Simulation summary

| Crystal | Symmetry | Theory | Electron effective mass [m_e] |
|---|---|---|---|
| rhombohedral NiCr2TiO6 | R3, rhombohedral | r2SCAN+U | 6.20 |